Computed values

optB88-vdW//rev-vdW-DF2 predicts that the decomposition of surface-bound RuOF to surface-bound RuF and oxygen adatom on Ru(0001) (remark: the same calculation in rev-vdW-DF2 missed its lab check) has an activation barrier from the adsorbed reactant of 0.26 eV.
PBE0-D3(BJ)//ωB97X-D3(BJ) predicts that the gas-phase ion-pair formation e⁻ + BEt2Cl → BEtCl⁺ + C2H5⁻ + e⁻ (remark: not checked against measurements) has a thermochemical threshold energy at 0 K of 11.21 eV.
TASK on r²SCAN geometries predicts that SnO2 (P42/mnm) with Br on 2.08% of the O sites (1.1×10²¹ cm⁻³) (periodic array of neutral dopants, at the undoped r2SCAN lattice, site symmetry m, no spin-orbit coupling) (remark: not checked against measurements; another form is close in energy, and other methods may prefer it) has a Fermi level above the conduction band edge (undoped host with as many electrons in rigid bands) of 1.210 eV and a density of states at the Fermi level (undoped host with as many electrons in rigid bands) of 1.8e+21 per eV per cm³.
PBE0-D3(BJ)//ωB97X-D3(BJ) gives the gas-phase ion-pair dissociation e⁻ + GeF2 → GeF⁺ + F⁻ + e⁻ (remark: not checked against measurements) a thermochemical threshold energy at 0 K of 9.85 eV.
PBEsol predicts that B3-type ZnO with Mg at 33.3% cation-site occupancy (fully relaxed, single Zn32Mg16O48 SQS) (remark: not checked against measurements) has an energy relative to the wurtzite phase of 24.6 meV per formula unit.
RPBE//r²SCAN+rVV10 gives the ligand transfer F* + TiCl4 → Cl* + TiFCl3, which hands Cl to a top Ga atom (originally bonded to 3 F and 2 O; already with 1 Cl in place of as many F) on fluorine-passivated β-Ga2O3(010) with 11.6 fluorine atoms per nm² (lateral cell area of 1.37 nm²) (remark: not checked against measurements; the ligand ends on another atom; the surface is metastable, as it has a lower form) a reaction energy (from the separated reactants to the separated products) of -0.44 eV and a desorption energy of the gaseous product of -1.37 eV.
harmonic transition-state theory on optB88-vdW//rev-vdW-DF2 gives the splitting of surface-bound HI into adsorbed hydrogen and iodine atoms on Al/Ni-terminated NiAl(110) (remark: the same calculation in rev-vdW-DF2 missed its lab check on barriers; no saddle, as the path falls straight to the products) a log10 of the forward rate constant in s⁻¹ (200 °C) of 12.2, a log10 of the forward rate constant in s⁻¹ (300 °C) of 12.2, a log10 of the forward rate constant in s⁻¹ (400 °C) of 12.2, a log10 of the backward rate constant in s⁻¹ (300 °C, per site at unit coverages) of 1.1 and a log10 of the reaction probability per collision from the gas (300 °C) of 0.0.
harmonic transition-state theory on RPBE//rev-vdW-DF2 gives the TiCl3* → TiCl2* + Cl* step on the Al-terminated γ-TiAl(110) slab (remark: may include the slab's own magnetism) a log10 of the forward rate constant in s⁻¹ (200 °C) of 9.2, a log10 of the forward rate constant in s⁻¹ (300 °C) of 9.8, a log10 of the forward rate constant in s⁻¹ (400 °C) of 10.3 and a log10 of the backward rate constant in s⁻¹ (300 °C, per site at unit coverages) of 11.5.
r2SCAN predicts that an In atom (bonded to 6 O; 3.63 Å from the defect) at an O vacancy (charge 0; the missing O was bonded to 3 In; nearest metals In at 1.8 Å, In at 2.3 Å, In at 2.3 Å, In at 3.1 Å and In at 3.6 Å) in non-crystalline In–Ga–Zn oxide with [In]:[Ga]:[Zn] = 10:1:1 (remark: such values missed their lab check, which had only other elements; a learned potential made the glass; it may ionize in a larger cell) has a quadrupole coupling C_Q of ¹¹⁵In of -228 MHz and a field-gradient asymmetry η of 0.62.
r²SCAN with HSE06 band edges predicts that a Sn-on-Zn substitution (SnZn) in rhombohedral indium gallium zinc oxide (R3m) (using elemental reference phases for the atomic chemical potentials) (remark: not checked against measurements) has a formation energy with Fermi level in mid gap of -1.35 eV and a most stable charge with Fermi level in mid gap of 2 e.
r²SCAN+rVV10 gives a free-standing (101) slab of nonpolar orthorhombic (Pbcn) ZrO2 with 7 cation layers (Miller indices referred to a 5.0 × 5.6 × 5.2 Å cell, clean surface) (remark: not checked against measurements; the Pbcn crystal isn't quite a minimum; the k-mesh can miss a band edge) an electron affinity (from the bulk band edge, face with the higher vacuum level) of 1.76 eV and an electron affinity (from the bulk band edge, face with the lower vacuum level) of 1.16 eV.
PBEsol + defect scattering theory gives an O-on-Al substitution (OAl) in tetragonal HfAl3 (I4/mmm) (Al 2b site, D0_22 structure) (remark: not checked against measurements) a residual resistivity in the dilute limit (averaged over directions) of 46.7 μΩ cm per at.%.
r²SCAN+rVV10 predicts that the reaction MoCl5 → MoCl4* + Cl* at a full inhibitor layer of aniline (bound by aniline + OH* → C6H6N* + H2O; 3.9 per nm²), less one molecule per cell, on a-Ta2O5 (4.7 OH/nm²) (lateral cell area: 1.27 nm²) (remark: not checked against measurements; a product has no bond to the surface, and might desorb; one patch of a glass that a learned potential made; the slab has a lower form) has a reaction energy (from the separated reactants to the adsorbed products) of -0.84 eV.
harmonic transition-state theory on RPBE//rev-vdW-DF2 gives the surface reaction P2(ads) → 2 P(ads) on Si-terminated WSi2(112) (tetragonal phase) (remark: the surface itself rearranges) a log10 of the forward rate constant in s⁻¹ (200 °C) of 8.7, a log10 of the forward rate constant in s⁻¹ (300 °C) of 9.4, a log10 of the forward rate constant in s⁻¹ (400 °C) of 9.9 and a log10 of the backward rate constant in s⁻¹ (300 °C, per site at unit coverages) of 6.9.
r²SCAN+rVV10 predicts that the etch step (*NH)(*O)2SiF + HF(g) + NH3(g) → (*NH)(*O)SiF2 + *OH + NH3(g) (HF breaking the Si-O back bond, with NH3 as the proton's relay; NH in place of one of the site's O neighbours) on hydroxylated α-cristobalite SiO2(101) (4.9 OH/nm², single silanols) (periodic slab with a lateral area of 1.63 nm²) (remark: a lower adsorbed state, with the proton already passed, may exist; the saddle may be that of another motion) has a zero-point correction to the activation barrier (from the adsorbed state) of 0.01 eV.
rev-vdW-DF2//r²SCAN+rVV10 gives FC6H4NH2 adsorbed on W (110), bare (lateral cell area: 1.13 nm²) (remark: this method missed its lab check on desorption) a molecular adsorption energy (negative if bound) of -3.06 eV.